[DFT-PBE] Zr5GeSb3 (space group P63/mcm, hexagonal): cell volume per atom = 21.3 Å^3/atom